Calculated properties

| Crystal | Case | Method | Remark | Result |
|---|---|---|---|---|
| interstitial O near the a-Al2O3/a-In3GaZn2O8 interface | 2.4 Å into the amorphous In3GaZn2O8 layer from interface #1, charge-+2 geometry bonded to 2 Ga + 1 O, charge--2 geometry bonded to 2 Ga + 1 Zn | r²SCAN | one site in one model; a metastable level in HSE06; the glass itself may hold the carrier; not converged with the cell's size; its depth differs with its charge; the same calculation in HSE06 missed its lab check | transition level above valence band of amorphous In3GaZn2O8 (-1/-2) 0.16 eV |
| Ga_Hf near the a-HfO2/a-In3GaZn2O8 interface | distance to interface 2 = 5.8 Å, in a-HfO2, O coordination number 6 | HISS | one site in one model; involves a charge at which the stack's own anions bond to each other; the same calculation in HSE06 missed its lab check | transition level above valence band of amorphous In3GaZn2O8 (+1/-1) 1.82 eV |